DFT results

Ti2HfCN2 in Immm, at 16 GPa / PBE / cell volume per atom 10 A^3/atom